First-principles data

full-Heusler Co2MnSi, (210) facet | DFT (r2SCAN) | surface energy: 2.65 J/m2